First-principles data

According to HSE06 hybrid DFT, Ga12Si36C36PN11 (No. 8) has a bandgap calculated with spin–orbit coupling (SOC) of 3.44 eV.

According to HSE06 (with r²SCAN's spin-orbit coupling added), KCuTe (No. 194) (gap: HSE06, wavelength: 589, thickness: 500) has a bandgap calculated with spin–orbit coupling (SOC) of 1.63 eV and a computed lowest direct gap minus fundamental gap (SOC included) of 0.00 eV.

According to HSE06 hybrid DFT, Zr7GeMo16O64 (No. 12) has a bandgap calculated with spin–orbit coupling (SOC) of 4.49 eV.

According to HSE06 hybrid DFT, Ba6Mo3TeO18 (No. 146) has a bandgap calculated with spin–orbit coupling (SOC) of 4.40 eV, a calculated density of 6.05 g/cc and a formation energy with respect to competing phases of 53 meV atom⁻¹.

According to r²SCANh, Mg8Ga15AlSi8As32 (I-4) has a bandgap calculated with spin–orbit coupling (SOC) of 1.64 eV, a calculated density of 4.39 g/cc and a formation energy with respect to competing phases of 14 meV atom⁻¹.

According to r²SCANh, Ga36PN35 (P3m1) has a bandgap calculated with spin–orbit coupling (SOC) of 2.71 eV, a calculated density of 6.09 g/cc and a formation energy with respect to competing phases of 31 meV atom⁻¹.

According to r²SCANh, Ag8HgCd3Zn12Ga8S32 (No. 1) has a bandgap calculated with spin–orbit coupling (SOC) of 2.56 eV, a calculated density of 4.60 g/cc and a formation energy with respect to competing phases of 9 meV atom⁻¹.

At the r²SCANh level, Ag7CuGa8Se8S8 (P1) shows a bandgap calculated with spin–orbit coupling (SOC) of 1.74 eV, a calculated density of 5.19 g/cc and a formation energy with respect to competing phases of 13 meV atom⁻¹.

At the HSE06 hybrid DFT level, BiZn32Ta15O72 (P3) shows a bandgap calculated with spin–orbit coupling (SOC) of 3.30 eV.

According to r²SCANh, Sr24Sn3GeO32 (No. 221) has a bandgap calculated with spin–orbit coupling (SOC) of 3.39 eV, a calculated density of 4.93 g/cc and a formation energy with respect to competing phases of 59 meV atom⁻¹.

According to r²SCAN's bands with HSE06's correction to the gap (with spin-orbit coupling), orthorhombic BiSbSe3 (No. 62) (temperature: 300, carriers: electrons, doping: 19) has a bandgap calculated with spin–orbit coupling (SOC) of 1.00 eV.

At the r²SCANh level, Sr16InRh7Ta8O48 (No. 87) shows a bandgap calculated with spin–orbit coupling (SOC) of 2.58 eV, a calculated density of 7.37 g/cc and a formation energy with respect to competing phases of 4 meV atom⁻¹.

According to r²SCANh, Sr8Pt7SnTe8O48 (P312) has a bandgap calculated with spin–orbit coupling (SOC) of 3.63 eV, a calculated density of 6.48 g/cc and a formation energy with respect to competing phases of -2 meV atom⁻¹.

At the HSE06 hybrid DFT level, Lu7Y8InO16(O2)8 (No. 8) shows a bandgap calculated with spin–orbit coupling (SOC) of 5.29 eV.

According to HSE06 hybrid DFT, Ba7CaBi16O48 (No. 162) has a bandgap calculated with spin–orbit coupling (SOC) of 2.80 eV.

According to r²SCANh, CdZn7(O2)8 (No. 148) has a bandgap calculated with spin–orbit coupling (SOC) of 3.88 eV, a calculated density of 5.78 g/cc and a formation energy with respect to competing phases of 232 meV atom⁻¹.